{"compound": "silicon-doped o-HfO₂ (Pbcn), dopant content 6.25% of cation sites", "system": "clamped to the polar phase's (001) plane at -1% biaxial strain, in its own lowest orientation, one quasi-random Hf30Si2O64 cell", "method": "HSE06 on r2SCAN+rVV10 geometries", "remark": "not checked against measurements", "highest occupied electronic level measured from that of the polar Pca2_1 film, with energies lined up at the anions [eV]": -0.20, "CBO with respect to the polar Pca21 film, aligned at the anions [eV]": -0.18}
{"compound": "Ce-doped tetragonal HfO₂ (P42/nmc) with 6.25% of the cation sites substituted", "system": "clamped to the polar phase's (001) plane at +2% biaxial strain, in its own lowest orientation, one quasi-random Hf30Ce2O64 cell", "method": "HSE06 on r2SCAN+rVV10 geometries", "remark": "not checked against measurements; the tetragonal cell is distorted, and is tetragonal only on average", "highest occupied electronic level measured from that of the polar Pca2_1 film, with energies lined up at the anions [eV]": -0.08, "CBO with respect to the polar Pca21 film, aligned at the anions [eV]": 0.22}
{"compound": "polar orthorhombic (Pca21) Hf₀.₅Zr₀.₅O₂ with Gd on 6.25% of the cation sites and compensating vacancies on 1.56% of the O sites", "system": "clamped to the polar phase's (111) plane at -1% biaxial strain, in its own lowest orientation, one quasi-random Hf15Zr15Gd2O63 cell", "method": "HSE06 on r2SCAN+rVV10 geometries", "remark": "not checked against measurements; 4f levels left out", "highest occupied electronic level measured from that of the polar Pca2_1 film, with energies lined up at the anions [eV]": 0.00, "CBO with respect to the polar Pca21 film, aligned at the anions [eV]": 0.00}
{"compound": "Ca-doped monoclinic ZrO₂ (P21/c) with Ca on 3.12% of cation sites and charge-compensating vacancies on 1.56% of O sites", "system": "clamped to the polar phase's (001) plane at -1% biaxial strain, in its own lowest orientation, one quasi-random Zr31CaO63 cell", "method": "HSE06 on r2SCAN+rVV10 geometries", "remark": "not checked against measurements", "highest occupied electronic level measured from that of the polar Pca2_1 film, with energies lined up at the anions [eV]": -0.10, "CBO with respect to the polar Pca21 film, aligned at the anions [eV]": 0.11}
{"compound": "antipolar orthorhombic Pbca ZrO₂ with a barium cation fraction of 3.12% and a compensating oxygen-vacancy concentration of 1.56% of O sites", "system": "clamped to the polar phase's (111) plane at 0% biaxial strain, in its own lowest orientation, one quasi-random Zr31BaO63 cell", "method": "HSE06 on r2SCAN+rVV10 geometries", "remark": "not checked against measurements", "highest occupied electronic level measured from that of the polar Pca2_1 film, with energies lined up at the anions [eV]": -0.10, "CBO with respect to the polar Pca21 film, aligned at the anions [eV]": -0.05}
{"compound": "m-phase Hf₀.₅Zr₀.₅O₂ (P21/c) with a germanium content of 6.25% of all cations", "system": "clamped to the polar phase's (111) plane at +2% biaxial strain, in its own lowest orientation, one quasi-random Hf15Zr15Ge2O64 cell", "method": "HSE06 on r2SCAN+rVV10 geometries", "remark": "not checked against measurements", "highest occupied electronic level measured from that of the polar Pca2_1 film, with energies lined up at the anions [eV]": 0.09, "CBO with respect to the polar Pca21 film, aligned at the anions [eV]": -0.25}
{"compound": "Hf₀.₅Zr₀.₅O₂ (Pca2₁) doped with Ti at 6.25% of the cation sublattice", "system": "clamped to the polar phase's (111) plane at -3% biaxial strain, in its own lowest orientation, one quasi-random Hf15Zr15Ti2O64 cell", "method": "HSE06 on r2SCAN+rVV10 geometries", "remark": "not checked against measurements", "highest occupied electronic level measured from that of the polar Pca2_1 film, with energies lined up at the anions [eV]": 0.00, "CBO with respect to the polar Pca21 film, aligned at the anions [eV]": 0.00}
{"compound": "m-phase ZrO₂ (P21/c) with a germanium content of 6.25% of all cations", "system": "clamped to the polar phase's (111) plane at 0% biaxial strain, in its own lowest orientation, one quasi-random Zr30Ge2O64 cell", "method": "HSE06 on r2SCAN+rVV10 geometries", "remark": "not checked against measurements; the monoclinic phase is strongly distorted", "highest occupied electronic level measured from that of the polar Pca2_1 film, with energies lined up at the anions [eV]": -0.18, "CBO with respect to the polar Pca21 film, aligned at the anions [eV]": -0.02}
{"compound": "La-doped monoclinic Hf₀.₅Zr₀.₅O₂ (P21/c) with La on 6.25% of cation sites and charge-compensating vacancies on 1.56% of O sites", "system": "clamped to the polar phase's (001) plane at -1% biaxial strain, in its own lowest orientation, one quasi-random Hf15Zr15La2O63 cell", "method": "HSE06 on r2SCAN+rVV10 geometries", "remark": "not checked against measurements", "highest occupied electronic level measured from that of the polar Pca2_1 film, with energies lined up at the anions [eV]": -0.03, "CBO with respect to the polar Pca21 film, aligned at the anions [eV]": 0.00}
{"compound": "HfO₂ (Pca2₁)", "system": "clamped to the polar phase's (001) plane at -2% biaxial strain, in its own lowest orientation", "method": "HSE06 on r2SCAN+rVV10 geometries", "remark": "not checked against measurements", "highest occupied electronic level measured from that of the polar Pca2_1 film, with energies lined up at the anions [eV]": -0.08, "CBO with respect to the polar Pca21 film, aligned at the anions [eV]": -0.10}
{"compound": "m-phase ZrO₂ (P21/c) with a cerium content of 6.25% of all cations", "system": "clamped to the polar phase's (001) plane at -3% biaxial strain, in its own lowest orientation, one quasi-random Zr30Ce2O64 cell", "method": "HSE06 on r2SCAN+rVV10 geometries", "remark": "not checked against measurements; the monoclinic phase is strongly distorted", "highest occupied electronic level measured from that of the polar Pca2_1 film, with energies lined up at the anions [eV]": -0.24, "CBO with respect to the polar Pca21 film, aligned at the anions [eV]": 0.04}
{"compound": "ZrO₂ (Pca2₁)", "system": "clamped to the polar phase's (111) plane at -1% biaxial strain, in its own lowest orientation", "method": "HSE06 on r2SCAN+rVV10 geometries", "remark": "not checked against measurements", "highest occupied electronic level measured from that of the polar Pca2_1 film, with energies lined up at the anions [eV]": 0.00, "CBO with respect to the polar Pca21 film, aligned at the anions [eV]": 0.01}
{"compound": "tetragonal (P42/nmc) Hf₀.₅Zr₀.₅O₂:Ca with Ca at a cation-site fraction of 3.12% and compensating V_O at an O-site fraction of 1.56%", "system": "clamped to the polar phase's (001) plane at 0% biaxial strain, in its own lowest orientation, one quasi-random Zr16Hf15CaO63 cell", "method": "HSE06 on r2SCAN+rVV10 geometries", "remark": "not checked against measurements", "highest occupied electronic level measured from that of the polar Pca2_1 film, with energies lined up at the anions [eV]": -0.08, "CBO with respect to the polar Pca21 film, aligned at the anions [eV]": 0.39}
{"compound": "polar orthorhombic (Pca21) HfO₂ with Al on 6.25% of the cation sites and compensating vacancies on 1.56% of the O sites", "system": "clamped to the polar phase's (111) plane at +2% biaxial strain, in its own lowest orientation, one quasi-random Hf30Al2O63 cell", "method": "HSE06 on r2SCAN+rVV10 geometries", "remark": "not checked against measurements", "highest occupied electronic level measured from that of the polar Pca2_1 film, with energies lined up at the anions [eV]": 0.00, "CBO with respect to the polar Pca21 film, aligned at the anions [eV]": 0.00}
{"compound": "tetragonal (P42/nmc) Hf₀.₅Zr₀.₅O₂:Sc with Sc at a cation-site fraction of 6.25% and compensating V_O at an O-site fraction of 1.56%", "system": "clamped to the polar phase's (111) plane at 0% biaxial strain, in its own lowest orientation, one quasi-random Hf15Zr15Sc2O63 cell", "method": "HSE06 on r2SCAN+rVV10 geometries", "remark": "not checked against measurements", "highest occupied electronic level measured from that of the polar Pca2_1 film, with energies lined up at the anions [eV]": -0.13, "CBO with respect to the polar Pca21 film, aligned at the anions [eV]": 0.52}
{"compound": "monoclinic (P21/c) Hf0.5Zr0.5O2 with Ga on 6.25% of the cation sites and compensating vacancies on 1.56% of the O sites", "system": "clamped to the polar phase's (001) plane at +2% biaxial strain, in its own lowest orientation, one quasi-random Hf15Zr15Ga2O63 cell", "method": "HSE06 on r2SCAN+rVV10 geometries", "remark": "not checked against measurements", "highest occupied electronic level measured from that of the polar Pca2_1 film, with energies lined up at the anions [eV]": 0.07, "CBO with respect to the polar Pca21 film, aligned at the anions [eV]": 0.42}